Compound & Symmetry & System & Functional & Result \\
\hline
cubic perovskite SrTaO3 & Pm-3m & +1.5% biaxial strain in the (110) plane & r²SCAN & average DOS within approximately ±0.2 eV of the Fermi level 0.234 states/eV per atom; E(ε) − E(0) 5.268 meV/atom; average in-plane normal stress (+ tensile, − compressive) 4.318 GPa \\
Cl6 Pb1 Sr1 & R-3m & - & rVV10 & single-crystal elastic constant C11 11.66 GPa; single-crystal elastic constant C12 6.88 GPa; single-crystal elastic constant C13 16.67 GPa; single-crystal elastic constant C33 56.92 GPa; single-crystal elastic constant C44 9.78 GPa \\